r2SCAN+rVV10 run on monoclinic Ba6Si2I3Br in C2/m finished: density of states at the Fermi level with spin-orbit coupling = 0.14 per eV per atom